When Ba₂Mg₄PtHg₃ [P4mm, No. 99] is calculated with r²SCAN, the calculated density is 7.23 g/cm^3, the atomization energy per atom is 2.30 eV atom⁻¹ and the density of states at the Fermi level is 0.65 per eV per atom.
We ran r²SCAN on La₅AgTi₂O₇S₅ [Pnma, No. 62] and found that its calculated density is 5.42 g/cm^3, its energy above the convex hull of competing phases is -18 meV/atom and its atomization energy per atom is 6.31 eV atom⁻¹.
When Mn3FeP4 [Cc] is calculated with r²SCAN, the calculated density is 6.04 g/cm^3, the energy above the convex hull of competing phases is 31 meV/atom, the atomization energy per atom is 3.99 eV atom⁻¹ and the density of states at the Fermi level is 0.45 per eV per atom.
When omeiite (OsAs2) [Pnnm] is calculated with r²SCAN, the calculated density is 11.04 g/cm^3, the energy above the convex hull of competing phases is -184 meV/atom and the atomization energy per atom is 4.90 eV atom⁻¹. Experimentally, OsAs2 (Pnnm) has a density of 11.191 g/cm³ (loellingite).